[PBEsol] Al₂InTlPo₄ (space group I422): Debye temperature ΘD from the average sound velocity = 149.2 K
[PET-OMat-S (machine-learned potential)] Ga₅Ti₂ (100) (space group P4/mbm), thickness t = 4.5 Å: surface energy = 1.5 J m⁻²